Calculations on (111) cleavage through a layer of substitutional Bi on Ir sites in Ir [Fm-3m, No. 225] (Bi coverage 3.91 atoms nm⁻² or 1 per 4 primitive 1×1 cells, no net cell charge, cleavage through a 2.22 Å interlayer gap) with r²SCAN (remark: not checked against measurements) yield a change in the rigid work of separation per Bi atom (from the pure crystal's) of -2.16 eV, a peak traction (in rigid separation) of 30.1 GPa and a relative change in the peak traction (from the pure crystal's) of -29.1 %.